DFT results

## HoTa3WC5 (R3m), no spin
PBE results
enthalpy of formation: -0.4 eV/atom